Within DFT (r2SCAN), the (11-27)[1-100] symmetric tilt grain boundary of hcp Zr (remark: may depend on the cell's size) is found to have a minimum Zr–Zr separation of 2.75 angstrom.